First-principles data

[RPBE] SiO₂/Si₀.₅Ge₀.₅(001) interface with the Si₀.₅Ge₀.₅ strained to Si, Si dangling bond (backed by two Si and one Ge, a centre of the Pb family) near the interface, 0.9 Å into the Si0.5Ge0.5 from interface 1, total charge 0, reaction: Si-F + H2O → Si-OH + HF (remark: one path at one site in one model; the reactants have a lower arrangement; not checked against measurements): initial-state energy relative to the isolated neutral passivated site and gas-phase H₂O = 0.68 eV